When AlTi₄N₃ (0001) (P6₃/mmc) grown on SiGe (110) (F-43m) is calculated with r²SCAN+rVV10, the shortest interfacial contact distance is 2.49 Å and the dipole-induced potential shift at the interface is 0.09 eV. When P63/mmc Ti2AlN(0001) on F-43m CdS(110) is calculated with r²SCAN+rVV10, the shortest interfacial contact distance is 2.37 Å and the dipole-induced potential shift at the interface is 0.26 eV.